Simulation summary

Crystal; Space group; System; Method; Remark; Result; observed
O₃W; P2₁2₁2₁; substitutional S impurity at the O site (site 3 of 3), sublattice concentration 1/24; B3LYP+SOC; -; "calculated width of the largest electronic gap close to E_F 2.069 eV; calculated electronic gap between occupied and empty levels 2.069 eV"; undoped O3W (P21/c): band gap 2.76 eV
ordered Cd₀.₄Zn₀.₆S; Cm; -; DFT-PBEsol; -; "calculated width of the largest electronic gap close to E_F 1.492 eV; calculated electronic gap between occupied and empty levels 1.492 eV"; -
Zn2SeTe; P3m1; Sb substituting for Te (site 3 of 4), 1 in 12; DFT-HSE06; doubtful; "calculated width of the largest electronic gap close to E_F 0.974 eV; M_tot per cell 0.000 Bohr magnetons; maximum atom-resolved spin moment 0.000 Bohr magnetons"; undoped ZnSe0.5Te0.5 (alloy, F-43m): band gap 2.12 eV
ordered Hg₀.₂₅Zn₀.₇₅Se; Pmn2₁; -; HSEsol; -; "calculated width of the largest electronic gap close to E_F 1.522 eV; calculated electronic gap between occupied and empty levels 1.522 eV"; -
As₂Be; C2/c; substitutional P impurity at the As site (site 2 of 5), sublattice concentration 1/16; HSE12s; -; "calculated width of the largest electronic gap close to E_F 1.056 eV; calculated electronic gap between occupied and empty levels 1.056 eV"; -
F₂NP; Cmc2₁; -; BEEF-vdW; -; "calculated width of the largest electronic gap close to E_F 5.659 eV; calculated electronic gap between occupied and empty levels 5.659 eV"; -
NaAg2InCl6; R3; Pb substituting for In, 1 in 4; DD-RSH-CAM; -; "calculated width of the largest electronic gap close to E_F 3.443 eV; maximum atom-resolved spin moment 0.159 Bohr magnetons"; -
CaCr₂Se₄; P2/m; substitutional vanadium impurity at the Cr site (site 2 of 2), sublattice concentration 1/8; DFT-HSE06; -; "calculated width of the largest electronic gap close to E_F 1.023 eV; calculated electronic gap between occupied and empty levels 1.023 eV; M_tot per cell 23 Bohr magnetons; maximum atom-resolved spin moment 3.176 Bohr magnetons"; -